[r²SCAN] InGaZnO4 (amorphous), O atom (bonded to 1 In, 1 Ga and 1 Zn; 3.72 Å from the defect) at an O vacancy holding two H (charge 0; as two H on metals; the missing O was bonded to 2 In, 1 Ga and 1 Zn; nearest metals Ga at 2.1 Å, In at 2.2 Å, Zn at 2.3 Å, In at 2.5 Å and Zn at 3.2 Å) (remark: not checked against measurements; a learned potential made the glass; with the core hole its sign may differ): initial-state O 1s binding-energy shift (relative to its element's mean in the defect-free film) = -0.48 eV, initial-state O 1s binding-energy shift (relative to the same atom without the defect) = -0.03 eV
[r²SCAN] amorphous multicomponent oxide with In, Ga and Zn cations in a mole ratio of 1:3:2, O atom (bonded to 1 In and 3 Ga; to 3 Ga without the defect; 2.65 Å from the defect) at an O vacancy (charge 0; the missing O was bonded to 2 In and 1 Ga; nearest metals In at 1.6 Å, Ga at 1.9 Å, In at 2.0 Å, Ga at 3.2 Å and Ga at 3.2 Å) (remark: not checked against measurements; a learned potential made the glass; with the core hole its sign may differ): initial-state O 1s binding-energy shift (relative to its element's mean in the defect-free film) = 0.44 eV, initial-state O 1s binding-energy shift (relative to the same atom without the defect) = 0.34 eV